DFT results

We ran HSE06 hybrid DFT on ordered BaGe$_{1.5}$Si$_{0.5}$O$_{5}$ in #7 and found that its cell volume per atom is 16.4 Å3/atom. We ran r2SCAN meta-GGA on HgBe$_{4}$Te$_{5}$ in #5 and found that its formation energy from the elements is -0.38 eV atom⁻¹. We ran r2SCAN meta-GGA on hexagonal Ni$_{2}$In(0001) surface (non-spin-polarized) and found that its work function Φ is 4.26 eV. When BaAl$_{2}$HfO$_{6}$ in #2 is calculated with r2SCAN meta-GGA, the formation energy from the elements is -3.45 eV atom⁻¹.